DFT results

NbMnFeSn in F$\bar{4}$3m
functional: r2SCAN
volume: 14 Å³ per atom

CaSrNF in R3m
functional: HSE06
density: 3.724 g/cm³
mean distance to the nearest neighbour: 2.507 Å
lattice constant a: 3.615 Å
lattice constant c: 18.99 Å
mean distance from the Ca site to its 3 nearest neighbours: 2.403 Å

ZnMoO$_4$ in C2/c
functional: HSE06+BSE
binding energy of the lowest direct exciton: 0.836 eV
energy of the lowest bright exciton: 3.690 eV
refractive index at 589 nm with excitons: 2.280

TaNbMo$_8$ in Cmmm
functional: HSE06
volume: 16 Å³ per atom

MgHgZnSe$_3$ in P3m1, -3% equibiaxial strain in (11$\bar{2}$0), other strain components zero
functional: PBEsol
energy relative to the unstrained cell: 18.27 meV/atom
mean in-plane stress, positive in tension: -3.995 GPa

antiperovskite K$_3$OI
functional: revTPSS
formation energy: -1.3 eV per atom

NbIrCo2 in P4/mmm, +0.8% biaxial strain in the (110) plane
functional: HSEsol
volume: 13 Å³ per atom

Fe3Ge in Pm-3m, -1.6% biaxial strain in the (001) plane
functional: HSE06
calculated band gap: 0.0 eV